DFT results

Sr2ZnWO6 (I4/m), (100) surface, 8.3 Å film / hybrid DFT (HSE06) / E_vac − E_CBM: 2.59 eV
tin dibromide (SnBr2) (P-3m1), two-dimensional structure, 1 ML / r²SCAN+rVV10 / E_vac − E_CBM: 4.11 eV
Cd5S2Se2Te (Cm), (0 1 0) surface, 4.3 Å thick film / DFT (r2SCAN) / E_vac − E_CBM: 3.60 eV
LiCdInSe3 (Cm), (0 1 0) surface, 10.5 Å thick film / rMS-RPBEl / E_vac − E_CBM: 3.81 eV
Li2PdI6, Na substituting for Li in a sheet, 1 in 8 / TM / E_vac − E_CBM: 5.31 eV
AgNCO (P21/m), sheet, 3 layers / vdW-DF-C09 / E_vac − E_CBM: 4.24 eV
NbO2I, sheet / MGGAC / E_vac − E_CBM: 4.82 eV
MgHg2Te3 (Cc), (0 1 0) surface, 6.9 Å thick film / PBEsol+D3(BJ) / E_vac − E_CBM: 3.67 eV
Ca3FeN3 (Cmcm), (0 0 1) surface, 7.4 Å thick film / MS1 / E_vac − E_CBM: 2.86 eV
BaAl2Te4 (P4/nbm), (100) surface, 4.2 Å film / hybrid DFT (HSE06) / E_vac − E_CBM: 2.91 eV
SiBiTe3 (R-3), two-dimensional structure, 1 ML / rVV10 / E_vac − E_CBM: 4.15 eV
Li3Ba2NbN4 (C2/c), (0 0 1) surface, 19.1 Å thick film / hybrid DFT (HSE06) / E_vac − E_CBM: 1.09 eV
K2Sn3Te5 (C2/m), (0 1 0) surface, 9.0 Å thick film / hybrid DFT (HSE06) / E_vac − E_CBM: 4.17 eV
Ag2HgGeSe2Te2 (Fmm2), (1 1 0) surface, 9.2 Å thick film / DFT (r2SCAN) / E_vac − E_CBM: 4.21 eV
Mg2SnSiP4 (I-4), (1 0 0) surface, 14.5 Å thick film / DFT (LDA) / E_vac − E_CBM: 3.90 eV
Na2SrCoO4 (I-4), (1 0 0) surface, 11.4 Å thick film / HISS / E_vac − E_CBM: 3.95 eV
gallium(III) antimonide (GaSb) (P42/mnm), (0 0 1) surface, 4.3 Å thick film / DFT (r2SCAN) / E_vac − E_CBM: 3.92 eV [experimental value: GaSb (F-43m): electron affinity = 4.06 eV (approximate value)]
SnSi6C (Cm), (0 1 0) surface, 7.3 Å thick film / rev-vdW-DF2 / E_vac − E_CBM: 4.68 eV
Cd3Hg2S4Se (I-4m2), (1 0 0) surface, 8.3 Å thick film / DFT (PBEsol) / E_vac − E_CBM: 4.62 eV
MgHg4Te5 (R3m), (0 1 0) surface, 9.2 Å thick film / DFT (r2SCAN) / E_vac − E_CBM: 4.08 eV
FeTeO3F (P21/c), (001) surface, 18.5 Å film / DFT (r2SCAN) (remark: not the ground state) / E_vac − E_CBM: 4.89 eV
half-Heusler ZrIrAs, (1 1 0) surface, 4.3 Å thick film / hybrid DFT (HSE06) / E_vac − E_CBM: 3.43 eV
La2YCu3O6 (C2/m), (1 1 0) surface, 7.2 Å thick film / DFT (LDA) / E_vac − E_CBM: 2.04 eV
CdZn3Se2Te2 (P3m1), (11-20) surface, 10.5 Å thick film / rMS-RPBEl / E_vac − E_CBM: 3.60 eV
Cd2Zn2S3Te (R3m), (11-20) surface, 10.1 Å thick film / DFT (r2SCAN) / E_vac − E_CBM: 3.84 eV
Sc3Ga2N5 (Immm), (010) surface, 8.9 Å film / rMS-RPBEl / E_vac − E_CBM: 2.69 eV
W2SeTe3 (Cm), two-dimensional structure, 3-layer-thick film / r²SCAN+SOC (remark: doubtful) / E_vac − E_CBM: 3.55 eV
Rb2CuVS4 (Fddd), (0 1 0) surface, 16.6 Å thick film / DFT (r2SCAN) / E_vac − E_CBM: 3.72 eV
MgBeSe2 (I-42d), (1 1 0) surface, 6.0 Å thick film / DFT (LDA) / E_vac − E_CBM: 3.69 eV
InGa3N2Sb2 (R3m), (11-20) surface, 7.6 Å thick film / DFT (r2SCAN) / E_vac − E_CBM: 4.48 eV
rhombohedral polonium, (10-10) surface, 5.5 Å thick film / DFT (r2SCAN) / E_vac − E_CBM: 4.05 eV
In3GaAs4 (P3m1), (11-20) surface, 6.3 Å thick film / rev-vdW-DF2 / E_vac − E_CBM: 4.41 eV